First-principles data

GeSiTe3 (space group P1, no. 1) by r²SCAN+rVV10 → total magnetic moment per atom 0.00 Bohr magnetons per atom
Nd5CuTe4 (space group I4/m, no. 87) by r²SCAN+rVV10 (remark: 4f moments left out) → total magnetic moment per atom 0.00 Bohr magnetons per atom
Hf8GeTe7Se32 (space group C2/m, no. 12) by vdW-DF-cx → total magnetic moment per atom 0.00 Bohr magnetons per atom
La2CuAl (space group P2_1/m, no. 11) by r2SCAN → total magnetic moment per atom 0.00 Bohr magnetons per atom
Ag16In8Al7BSe32 (space group I-4, no. 82) by HSEsol → total magnetic moment per atom 0.00 Bohr magnetons per atom
TlZrF5 (space group P21/c) by r2SCAN → total magnetic moment per atom 0.00 Bohr magnetons per atom
La7LuCu16O32 (space group C2, no. 5) by HSE06 (remark: the magnetic order is undecided) → total magnetic moment per atom 0.00 Bohr magnetons per atom
double perovskite Ca2AlNbO6 by r2SCAN → total magnetic moment per atom 0.00 Bohr magnetons per atom